DFT results

1. orthorhombic RaPb4Se5 (Immm): r2SCAN+rVV10 electron effective mass m_n* (density of states) 0.87 m_0, conduction band effective density of states N_c at 300 K 2e+19 per cm³, ΔE to next CB 0.06 eV, hole effective mass 0.34 m_0, hole density-of-states effective mass 0.58 m_0, effective DOS N_v (T = 300 K) 1.1e+19 per cm³